Q: What does Stillinger-Weber (force field) give for zinc-blende ZnS?
A: The bulk modulus is 79 GPa.
Experimentally, it has a bulk modulus of 76.5 GPa (sphalerite, isothermal).

Task: estimate the PBEsol result for a sheet of AlSb (ΔL/L0 = +1.5% along the in-plane direction orthogonal to a shortest lattice vector, other dimensions clamped).
Answer: near-Fermi-level density of states (DOS, window half-width ≈ 0.2 eV) 0.466 states/eV per atom, strain energy Es 0.160 meV/atom and in-plane uniaxial stress (+ tensile, − compressive) 0.473 N/m